First-principles data

crystal, symmetry, system, functional, surface energy γ [J m-2]
(1 1 0) cubic tellurium surface, "Pm-3m, #221", slab thickness = 8.9 Å, r2SCAN, 0.30